Compound  Space group  Functional  Result
LuZn3P3  P63/mmc  r2SCAN  hole effective mass m_h* in the (001) plane 0.35 mₑ; hole effective mass along c 0.78 mₑ
IrEuCa2O6  #148  r2SCAN  absolute local spin moment on Eu including SOC 6.02 μB; absolute local spin moment on Ir including SOC 0.83 μB; absolute local spin moment on O including SOC 0.14 μB; net spin moment with SOC 4.17 μB per formula unit
triplite LiCuSO4F  -  r2SCAN+U  net magnetic moment μ 0.0 Bohr magnetons per atom
MoSrSbO6  #163  r2SCAN+U  electron effective mass in the ab plane 4.9 mₑ
AuRbH  #65  r2SCAN+rVV10  size of the H NMR quadrupolar coupling C_Q 0.064 MHz; highest NQR transition frequency for H 0.048 MHz
MgZnIn  P63/mmc  r2SCAN  partial DOS of Zn 3d states at E_F per eV and Zn atom 0.010; partial DOS of In 5s states at E_F per eV and In atom 0.096; partial DOS of In 5p states at E_F per eV and In atom 0.45
SnTlKSe2  #12  r2SCAN+rVV10  m_e* (DOS) 1.1 mₑ; conduction-band effective DOS at room temperature 2.9e+19 per cm³; E_CB2 − E_CB1 0.67 eV; effective mass of holes 1.4 mₑ; valence band DOS mass 2.3 mₑ; effective density of states in the valence band at room temperature 8.7e+19 per cm³
CuMg14Sb  #187  r2SCAN  unscreened intraband plasma energy 4.51 eV; minimum Drude plasma frequency over polarization directions 4.16 eV; lowest-energy plasmon 11.62 eV; −ε_1/ε_2 at 633 nm 1.6; total solar absorptance of an opaque surface 17 %; T_vis of a 10 nm film 19 %
In6Zn7  #166  r2SCAN  maximum ρλ over the transport axes 14.3 ×10⁻¹⁶ Ω m²
RbMg4Bi2Sb  P4/mmm  r2SCAN+rVV10  Mg–Bi nearest-neighbor distance 2.88 Å; Mg–Sb nearest-neighbor distance 2.99 Å; Rb–Bi nearest-neighbor distance 3.98 Å
Sn4AlZn3Sr2  #115  r2SCAN  imaginary part of the interband dielectric function at 3 eV 20; imaginary part of the interband dielectric function at 5 eV 4.7
NdOs4B4  P42/n  r2SCAN  ħω_p 2.04 eV; Fermi-surface rms average of v_F 1.64 ×10⁵ m/s; ρ_0λ product 21.1 ×10⁻¹⁶ Ω m²; min. plasma freq. 2.01 eV; largest principal plasma frequency 2.10 eV; resistivity–mean free path product along the best axis 19.5 ×10⁻¹⁶ Ω m²
Mg3Si6As8  #212  r2SCAN  K/G 1.70; speed of sound (longitudinal) 5.05 km/s; shear wave velocity 2.90 km/s; average sound velocity 3.22 km/s; θ_D 336 K; minimum lattice thermal conductivity 0.74 W m⁻¹ K⁻¹
CrAlZnS4  #74  r2SCAN  single-crystal elastic constant C44 62.5 GPa; single-crystal elastic constant C55 64.2 GPa; single-crystal elastic constant C66 33.9 GPa
ScZr3Fe  Pnma  r2SCAN  electric field gradient V_zz at Sc -1.38 ×10²¹ V/m²; asymmetry parameter of the electric field gradient at Sc 0.74; size of the Sc NMR quadrupolar coupling C_Q 7.32 MHz; highest NQR transition frequency for Sc 1.48 MHz; electric field gradient V_zz at Fe 1.92 ×10²¹ V/m²; asymmetry parameter of the electric field gradient at Fe 0.91
Li2Sr8B22O43H2  #2  r2SCAN  single-crystal elastic constant C45 -3.1 GPa; single-crystal elastic constant C46 2.3 GPa; single-crystal elastic constant C56 1.7 GPa